Calculated properties

| Formula | Functional | Ground-state charge for electron chemical potential at midgap [e] |
|---|---|---|
| Ta_W+V_Se defect complex in free-standing 2H-WSe2 single layer | rev-vdW-DF2 | -1 |